Calculated properties

Crystal	Symmetry	System	Functional	Result
tetragonal In2CuPS2	I-4m2	-	HSE06 + SOC	undoped carriers of each sign (600 K) 1.6e+15 per cm³; undoped carriers of each sign (900 K) 8.1e+16 per cm³
Rb3(CO3)F	R-3c	electrons	r2SCAN + SOC	Seebeck coefficient at 600 K (doping 1e+18 per cm³) -500 μV/K; Seebeck coefficient at 600 K (doping 1e+19 per cm³) -304 μV/K; Seebeck coefficient at 600 K (doping 1e+20 per cm³) -128 μV/K
orthorhombic Ba2OBr2	Ibam	-	r2SCAN+rVV10 and r2SCAN	electron Frohlich coupling 3.30; electron polaron binding 96 meV; electron polaron mass 1.2 m_e; hole Frohlich coupling 8.22; mean longitudinal polar phonon 28 meV
lizardite (Mg3Si2O9H4)	P31m	-	r2SCAN+rVV10	vibrational free energy (50 K) 137 meV/atom; vibrational free energy (100 K) 136 meV/atom; vibrational free energy (200 K) 132 meV/atom; vibrational free energy (298 K) 122 meV/atom; vibrational free energy (600 K) 64 meV/atom; vibrational free energy (1000 K) -61 meV/atom